* CuFeF5 in P2/m: GGA-PBE site magnetic moment (max.) 3.78 μ_B, net magnetization 0.43 T, energy of the lowest non-ferromagnetic order relative to the ferromagnetic state 27 meV per magnetic atom
* Ba2As in P-3m1: the learned potential PET-MAD, at its own relaxed structure and not DFT's V (MLIP-relaxed) 53.45 Å3/atom, formation energy (MLIP relaxation, no DFT) -1.122 eV per atom, ΔE_hull from MLFF-only structural relaxation 28 meV/atom